Computed values

According to r²SCAN, indium substituting for zirconium in ZrN (zirconium(III) nitride) [Fm-3m] (Δμ_i ≤ 0 and vacancy E_f ≥ 0 as the only bounds on the rich limits, no limits from other compounds) (remark: not checked against measurements) has a heat of solution of bulk indium at the Zr-rich limit of 4.68 eV and a heat of solution of bulk indium at the N-rich limit of 2.46 eV. At the r²SCAN level, O trapped at a vacancy of Zr in ZrC [Fm-3m] (O next to 5 Zr, host C displaced off the lattice sites, including the vacancy's formation, O taken from O2 gas, removed Zr referred to the pure element) (remark: not checked against measurements) shows a heat of solution without zero-point correction of 2.31 eV and an E_sol (with ZPE) of 2.33 eV. At the r²SCAN level, titanium substituting for vanadium in VN (vanadium(III) nitride) [P-6m2] (Δμ_i ≤ 0 and vacancy E_f ≥ 0 as the only bounds on the rich limits, no limits from other compounds) (remark: not checked against measurements) shows a heat of solution of bulk titanium at the V-rich limit of -0.25 eV and a heat of solution of bulk titanium at the N-rich limit of -2.96 eV. At the optB86b-vdW on r2SCAN geometries level, antimony at an interstitial site in NbSi2 (niobium disilicide) [P6_222] (remark: not checked against measurements; it pushes an atom of Si off its site) shows a solution energy of Sb relative to bulk Sb of 4.40 eV. According to r²SCAN, beryllium substituting for nitrogen in Nb2N (niobium subnitride) [P-31m] (most stable of the symmetry-inequivalent sites) (remark: not checked against measurements) has a heat of solution of beryllium (references: bulk Be, N2) of 4.00 eV. At the RPBE on r2SCAN geometries level, a substitutional cadmium atom in Re (rhenium) [P6_3/mmc] (remark: not checked against measurements) shows a solution energy of Cd relative to bulk Cd of 2.18 eV. At the r²SCAN level, Be on Ni's site in NiSi [Pnma] (remark: not checked against measurements) shows a defect formation energy of dissolved Be, chemical potentials fixed by bulk Be and bulk Ni of 2.00 eV. According to PBEsol on rescaled r2SCAN geometries, S bound to the Mo vacancy in Mo2C (molybdenum hemicarbide) [Pbcn] (S at Mo vacancy, 4 Mo and 2 C neighbours, host C displaced off lattice sites, vacancy formation included, S from H2S releasing H2, elemental Mo reference) (remark: not checked against measurements) has a heat of solution without zero-point correction of 2.81 eV and a ΔE_sol (with r2SCAN ZPE correction) of 2.72 eV.